Simulation summary

Q: What does SevenNet-0 (machine-learned potential) give for anti-K2NiF4-type Ca4Bi2O?
A: The average volume per atom is 27.2 A^3/atom.